First-principles data

Within r2SCAN, monoclinic BaAg<sub>2</sub>IrF<sub>8</sub> [P2/m] is found to have a gap slope with pressure of -57.4 meV/GPa, a computed gap slope with log volume of 2.20 eV, a computed least direct gap slope with log volume of 2.21 eV, a log moment slope with log volume of 0.46 and a hydrostatic bulk modulus of 38.3 GPa. Pd12Pt3Au [P4/mmm] was studied in r2SCAN, where its computed band gap equals 0.00 eV. Within r2SCAN, Ag2Au6Zn3 [C2/m] is found to have a states at the Fermi level of 0.25 per eV per atom. Within r2SCAN, Na2(OH)I [P21/m] is found to have a computed least direct gap of 3.49 eV and a computed band gap with spin-orbit coupling of 3.40 eV. Within r2SCAN+rVV10, triclinic C<sub>10</sub>H<sub>12</sub>N<sub>2</sub>O<sub>8</sub>S<sub>2</sub> [P-1] is found to have a mean electron mass of 6.40 electron masses. Within r2SCAN, Ti2MnSi2 [Immm] is found to have an absorption of a small sphere in water (400 to 700 nm) of 15 μm²/μm³ and an absorption of a small sphere in water (700 to 1350 nm) of 5.3 μm²/μm³. Within r2SCAN, cubic Ni<sub>2</sub>NbIn [Fm-3m] is found to have a mean Bader charge (Ni) of -0.62 e, a mean Bader charge (Nb) of 1.10 e and a mean Bader charge (In) of 0.15 e. RuSnSr3O7 [I4mm, #107] was studied in r2SCAN, where its mean Bader basin volume (Sr) equals 16.6 Å³, its mean Bader basin volume (Sn) equals 8.9 Å³, its mean Bader basin volume (Ru) equals 10.4 Å³ and its mean Bader basin volume (O) equals 13.6 Å³. Within r2SCAN, hexagonal AmZn<sub>5</sub> [P6/mmm] is found to have a nearest neighbours (Zn–Zn) of 2.61 Å and a nearest neighbours (Am–Zn) of 3.08 Å. orthorhombic Ba<sub>4</sub>Mg [Cmme] was studied in r2SCAN, where its field gradient Vzz (Mg) equals 0.40 ×10²¹ V/m², its field gradient's asymmetry (Mg) equals 0.08, its quadrupole coupling size (Mg) equals 1.93 MHz and its highest NQR line (Mg) equals 0.579 MHz. Within r2SCAN, tetragonal KNaTa<sub>2</sub>O<sub>6</sub> [P4/mmm] is found to have a hole mass (in the ab plane) of 2.0 m_e and a hole mass (along c) of 2.0 m_e. monoclinic FeRuSb<sub>6</sub> [C2/m] was studied in r2SCAN+rVV10, where its mean Bader basin volume (Fe) equals 14.0 Å³, its mean Bader basin volume (Ru) equals 19.4 Å³ and its mean Bader basin volume (Sb) equals 27.4 Å³.